DFT results

Compound; Space group; Method; Result
Ca2RhCu; #38; r2SCAN; "imaginary dielectric function ε2 (interband only) at 0.5 eV 72; imaginary dielectric function ε2 (interband only) at 0.75 eV 36; imaginary dielectric function ε2 (interband only) at 1 eV 28; imaginary dielectric function ε2 (interband only) at 1.25 eV 20; imaginary dielectric function ε2 (interband only) at 1.5 eV 19; imaginary dielectric function ε2 (interband only) at 2 eV 14"
SrAu6Ge3; #146; r2SCAN; "imaginary dielectric function ε2 (interband only) at 0.5 eV 86; imaginary dielectric function ε2 (interband only) at 0.75 eV 44; imaginary dielectric function ε2 (interband only) at 1 eV 37; imaginary dielectric function ε2 (interband only) at 1.25 eV 30; imaginary dielectric function ε2 (interband only) at 1.5 eV 25; imaginary dielectric function ε2 (interband only) at 2 eV 24"
CeAu2In; #225; r2SCAN; "imaginary dielectric function ε2 (interband only) at 3 eV 9.5; imaginary dielectric function ε2 (interband only) at 5 eV 7.0"
PTeO5; #62; r2SCAN; "imaginary dielectric function ε2 (interband only) at 0.5 eV 5.7; imaginary dielectric function ε2 (interband only) at 0.75 eV 1.9; imaginary dielectric function ε2 (interband only) at 1 eV 0.93; imaginary dielectric function ε2 (interband only) at 1.25 eV 0.47; imaginary dielectric function ε2 (interband only) at 1.5 eV 0.27; imaginary dielectric function ε2 (interband only) at 2 eV 0.14"
Ag6Au5In; #71; r2SCAN; "imaginary dielectric function ε2 (interband only) at 0.5 eV 80; imaginary dielectric function ε2 (interband only) at 0.75 eV 26; imaginary dielectric function ε2 (interband only) at 1 eV 13; imaginary dielectric function ε2 (interband only) at 1.25 eV 10; imaginary dielectric function ε2 (interband only) at 1.5 eV 6.6; imaginary dielectric function ε2 (interband only) at 2 eV 4.5"
Ti3GeC; #62; r2SCAN; "imaginary dielectric function ε2 (interband only) at 3 eV 14; imaginary dielectric function ε2 (interband only) at 5 eV 11"
SrAg2InAl; Imm2; r2SCAN; "imaginary dielectric function ε2 (interband only) at 0.5 eV 26; imaginary dielectric function ε2 (interband only) at 0.75 eV 34; imaginary dielectric function ε2 (interband only) at 1 eV 28; imaginary dielectric function ε2 (interband only) at 1.25 eV 25; imaginary dielectric function ε2 (interband only) at 1.5 eV 27; imaginary dielectric function ε2 (interband only) at 2 eV 17"
WCo3; Pm-3m; r2SCAN; "imaginary dielectric function ε2 (interband only) at 3 eV 29; imaginary dielectric function ε2 (interband only) at 5 eV 8.4"
Sr2Cu3Au; #69; r2SCAN; "imaginary dielectric function ε2 (interband only) at 3 eV 7.6; imaginary dielectric function ε2 (interband only) at 5 eV 3.1"
Sr2Pd3Sb2As; #71; r2SCAN; "imaginary dielectric function ε2 (interband only) at 0.5 eV 31; imaginary dielectric function ε2 (interband only) at 0.75 eV 21; imaginary dielectric function ε2 (interband only) at 1 eV 16; imaginary dielectric function ε2 (interband only) at 1.25 eV 14; imaginary dielectric function ε2 (interband only) at 1.5 eV 13; imaginary dielectric function ε2 (interband only) at 2 eV 11"
AuSiTe; C2/m; r2SCAN+rVV10; "imaginary dielectric function ε2 (interband only) at 0.5 eV 16; imaginary dielectric function ε2 (interband only) at 0.75 eV 7.7; imaginary dielectric function ε2 (interband only) at 1 eV 1.4; imaginary dielectric function ε2 (interband only) at 1.25 eV 2.0; imaginary dielectric function ε2 (interband only) at 1.5 eV 3.6; imaginary dielectric function ε2 (interband only) at 2 eV 10"
Sc3Ru2PdGa3; #189; r2SCAN; "imaginary dielectric function ε2 (interband only) at 3 eV 14; imaginary dielectric function ε2 (interband only) at 5 eV 9.0"